Computed values

bare Co(0001), surface Co atom (bonded to H and 9 Co, and to Si of the adsorbate; 0.1 Å above the adsorbate-free surface's top heavy atom; one of 3 alike) beside the adsorbed product of the step SiH2* → SiH* + H* (earlier: SiH4 dissociates at its bond to H, then the fragment gives H to the face), coverage 1.19 per nm²
functional: r²SCAN on r²SCAN+rVV10 geometries
remark: the product may have lower forms
ground-state q_Bader(Co): -0.12 e
Bader charge of Co with the core hole (hole charge included): -0.18 e
on-site spin magnetic moment μs of Co (ground state, no core hole): 1.45 μB
on-site spin magnetic moment μs of Co (XPS final state, with core hole): 0.16 μB

the reaction MoHCp(CO)3* → MoH(CO)3* + (Cp)* on Mo(110) precovered with 11.4 O per nm², 1.75 nm² cell
functional: rev-vdW-DF2
remark: the layer has a lower arrangement that the search missed; the barrier may be far too high, as the path may not begin at the reactant's lowest pose; the layer rearranges into a higher form than its reference, and a lower one may exist; DFT didn't follow the whole path
length of the breaking Mo-C bond in the transition state: 3.35 Å
rigid-slab imaginary frequency at the first-order saddle point, given as a positive number: 67 cm-1
net atomic Bader charges summed over the adsorbate in the transition state: -1.09 e
E_ZPE(TS) − E_ZPE(IS): -0.08 eV

dimerized Si(100) slab (2×1 reconstruction, one terminal H per dimer atom), band of the antisymmetric deformation of CH3 bonded to O (4 modes per cell) at the reacting site after the step Si-H* + SiPh(OMe)3 → Si-SiPh(OMe)2* + MeOH, 1.2 nm² cell
functional: r²SCAN+rVV10
remark: the product may have lower forms
lowest harmonic normal-mode frequency within the band: 1469 cm-1
max. harmonic freq. in the band: 1490 cm-1

decomposition Al(CH₃)₂Cl* → Al(CH₃)Cl* + CH₃* at 1.2 iPr-dad nm⁻² precoverage on Al/Ni-terminated NiAl(110), 1.64 nm² cell, iPr-dad: 1,4-diisopropyl-1,4-diazabutadiene
functional: RPBE//rev-vdW-DF2
transition-state energy referenced to the vapour-phase reactant: 0.61 eV

hafnium zirconium oxide (HfZrO₄) (Pc), complex of a Sc-on-Hf substitution and a Ti-on-Hf substitution, polar orthorhombic phase, Hf and Zr in alternate (001) planes, charge 0, spin 1/2, about C1 symmetry, nucleus: Ti with 7 O at 1.86 to 2.34 Å, part of the defect, 2.16 Å from the atom with the most spin
functional: r²SCAN on HSE06 geometries
remark: transition-metal guests' couplings missed their lab check; a lower, rearranged state exists; much of the isotropic part may be the PAW potential's error; the orbital term is left out, and may be large; in a test radical the isotropic part was over 25% off the all-electron value
isotropic hyperfine parameter a for ⁴⁷Ti: 4.62 MHz

hydroxylated (0001) face of La₂O₃ in the hexagonal phase with an areal density of 10.0 OH per nm², band of the O-H stretch of OH bonded to three La (7 modes per cell), 1.2 nm² cell
functional: r²SCAN+rVV10
remark: one of several forms of this termination
mean internuclear distance r of the bonds taking part in the stretch: 0.962 Å
Cartesian spring constant between the bonded atoms along the internuclear axis: 49.9 eV/Å²

hydroxylated α-cristobalite SiO₂(101) with 4.9 single silanols per nm², reaction O-ZnMe* + O3 → O-Zn(OOOMe)* (oxidant's insertion; following O-H* + ZnMe2 → O-ZnMe* + CH4; the grafted Zn is bonded to one O of the surface), 1.63 nm² cell
functional: RPBE//r²SCAN+rVV10
remark: not checked against measurements; its electronic state is in doubt; the surface has already gained unpaired spins
adsorption energy before reaction, E(adsorbed) − E(separated): 0.20 eV

hydroxylated bixbyite In₂O₃(111) with 3.4 bridging OH/nm², reaction OH* + N2H4 → NHNH2* + H2O (surface group's replacement), 1.78 nm² cell
functional: transition-state theory on HSE06-D3(BJ)//r²SCAN+rVV10
remark: not checked against measurements; the barrier may be largely the molecule's release from another site; the products lie above the transition state
log10 of the surface reaction rate constant in s⁻¹, starting from the adsorbed state, at 100 °C: 3.2
log10 of the surface reaction rate constant in s⁻¹, starting from the adsorbed state, at 200 °C: 5.4
log10 of the surface reaction rate constant in s⁻¹, starting from the adsorbed state, at 300 °C: 6.8
log10 of the surface reaction rate constant in s⁻¹, starting from the adsorbed state, at 400 °C: 7.8

amorphous In-Ga-O with In:Ga = 1:2, O atom (bonded to 1 In and 2 Ga at 1.84 to 2.30 Å), defect-free, quenched sample 6
functional: r²SCAN with semicore states
remark: such values missed their lab check; a learned potential made the glass
¹⁷O NMR quadrupolar coupling parameter C_Q: 4.61 MHz

Hf-on-In substitutional defect near the amorphous HfO₂/amorphous In₂O₃ heterointerface, 3.0 Å into the amorphous In2O3 from interface 1, at a site bonded to 6 O
functional: TASK
remark: one site in one model; includes a wider rearrangement of the stack; involves a charge at which the stack's own anions bond to each other; not converged with the cell's size
U_eff (q = +2): -1.36 eV

deprotonation of [Co(HSO₄)(H₂O)₅]²⁺ in water to give [Co(SO₄)(H₂O)₅]⁺ and H⁺, ligand, in any protonation state: sulfate
functional: ωB97M-V/C-PCM//B3LYP-D4 with no outer waters and a literature proton hydration energy
remark: the same calculation in ωB97M-V/SMD missed its lab check
pK_a at 25 °C: -15.5

interstitial H near the interface of amorphous SiO2 on β-Ga2O3(010), 1.6 Å into the amorphous SiO2 from interface 2, bonded to 1 O at charge +1, bonded to 1 Ga at charge -1
functional: HSE06
remark: one site in one model; includes a wider rearrangement of the stack; the H stays a proton, with its electrons on the stack's own atoms; its depth differs with its charge; this method missed its lab check
U_eff (q = 0): -2.02 eV

Pd diffusion along the coincidence-site-lattice interface between Rh(111) and O-terminated α-quartz SiO₂(0001), matched at 13:4 surface cells, rotated by 13.9°, SiO2 strained by -1.5% and -1.5%
functional: r²SCAN
remark: this method missed its lab check; an idealized interface
ΔE_seg (reference: most stable solute site in bulk Rh, negative = segregation favored): -0.53 eV

a free-standing (001) film of 6 cation layers cut from monoclinic (P21/c) HfO2, 2×1 cell, bare, doped with 2 Sm for Hf and 1 O vacancy per 53 Å² cell, dopants in the outermost cation layer
functional: r²SCAN+rVV10
remark: not checked against measurements; includes a lasting rearrangement of the host
mean change on doping in the bond vectors of cation layer 1, counted from the face near the dopants: 0.84 Å
mean change on doping in the bond vectors of cation layer 2, counted from the face near the dopants: 0.22 Å
mean change on doping in the bond vectors of cation layer 3, counted from the face near the dopants: 0.09 Å
mean change on doping in the bond vectors of cation layer 4, counted from the face near the dopants: 0.04 Å
mean change on doping in the bond vectors of cation layer 5, counted from the face near the dopants: 0.03 Å
mean change on doping in the bond vectors of cation layer 6, counted from the face near the dopants: 0.02 Å

Hf₀.₅Zr₀.₅O₂ + 3.12 at.% Ba + 3.12 at.% W (cation basis), orthorhombic Pbca, antipolar, stress-free, one quasi-random Hf15Zr15BaWO64 cell
functional: r²SCAN+rVV10
unit-cell volume per cation site: 33.63 Å^3

HfO₂/SiO₂/(001) Si heterostructure, O vacancy (charge 0; 2.6 Å into the amorphous SiO2 from the SiO2/HfO2 interface nearest the channel's lower face; nearest its centre are Si at 1.4 Å, Hf at 2.0 Å and O at 2.6 Å) in a stack
functional: PBEsol on HSE06 geometries
remark: atoms' shifts narrowly missed their lab check; one small model of the interface
defect-induced initial-state O 1s core-level shift for one atom 3.0 Å from the defect center: 0.07 eV
defect-induced initial-state O 1s core-level shift for one atom 3.1 Å from the defect center: -0.07 eV
defect-induced initial-state O 1s core-level shift for one atom 3.4 Å from the defect center: -0.03 eV
defect-induced initial-state Hf 4f core-level shift for one atom 3.5 Å from the defect center: -0.13 eV
defect-induced Si 2p core-level binding energy shift (initial-state approximation, mean of 2 atoms at 3.6 Å from the defect centre): -0.14 eV
defect-induced initial-state O 1s core-level shift for one atom 3.7 Å from the defect center: -0.01 eV